Task: estimate the r2SCAN result for BaCo₄O₇ in P6₃/m (remark: not the ground state).
Answer: crystallographic density Dx 5.580 g/cm3, average nearest-neighbor distance 1.943 Å, unit-cell parameter a 4.939 Å, c 13.66 Å and average first-shell bond length around the Co site 1.880 Å